According to vdW-DF2, a sheet of CrBr3 (remark: doubtful: it includes the strain energy of another functional's geometry) has a ΔH<sub>f</sub> of -1.08 eV atom⁻¹.
According to DFT (r2SCAN), MgZnSi<sub>2</sub>N<sub>4</sub> (P2<sub>1</sub>, No. 4) (remark: doubtful: it includes the strain energy of another functional's geometry) has a ΔH<sub>f</sub> of -1.16 eV atom⁻¹.
According to MACE-MPA-0 (machine-learned potential), GeSn<sub>4</sub>SiN<sub>8</sub> (Pm, No. 6) has a ΔH<sub>f</sub> of -0.02 eV atom⁻¹.
At the PET-MAD-S 1.6 (machine-learned potential) level, In<sub>3</sub>AlGaAsSb<sub>4</sub> (Cm, No. 8) shows a ΔH<sub>f</sub> of -0.26 eV atom⁻¹.